DFT results

Compound, Functional, d(Zn-O) to the leaving ligand in the reactant [Å], Total Wiberg-Mayer bond order to the dissociating ligand, Relaxed force constant of the bond that breaks [N/m], "Q_Bader(L), L = leaving ligand, reactant geometry [e]", Electronic bond dissociation energy without fragment relaxation [kJ mol⁻¹]
gas-phase reaction Zn(OtBu)2 → Zn(OtBu) + OtBu, PBE0-D3(BJ), 1.758, 0.48, 356, -0.61, 359